crystal	space group	case	functional	remark	minimum principal component of the elastic dipole tensor for q = 0 (positive = expansive) [eV]	intermediate principal elastic dipole component, charge 0 (sign convention: positive = expansive) [eV]	highest principal component of the elastic dipole tensor, P<sub>max</sub> (charge state 0, positive for expansion of the host) [eV]
hafnium oxide	Pca2<sub>1</sub>, #29	V<sub>O</sub>–C<sub>O</sub> complex, lowest-energy configuration for each charge state	hybrid DFT (HSE06)	not checked against measurements	-4.7	9.1	15.0